DFT results

SrRuCoAs2 (No. 119) was studied in PBEsol, where its cell volume per atom equals 18.5 Å³/atom.
ordered Ga0.5Al0.5Te0.125Se0.875 (No. 156) ([11-20] axis strained by +2%, remaining dimensions unchanged) was studied in rVV10, where its energy difference ΔE with respect to the unstrained lattice equals 2.678 meV per atom and its uniaxial stress σ (positive in tension) equals 1.592 GPa.
Within rVV10, vanadium disulfide (VS2) (No. 166) is found to have a density of states N(E) averaged over approximately E_F ± 0.4 eV of 0.619 states/eV per atom, a spin polarisation of the electronic states near the Fermi level of 5.70 %, a max. Γ phonon freq. (computed cell) of 403.2 cm^-1 and a largest atomic spin magnetic moment of 0.517 Bohr magnetons.
Within PBEsol, In2SnS (No. 122) (remark: without LO-TO splitting) is found to have a highest Γ-point phonon frequency of 227 cm^-1.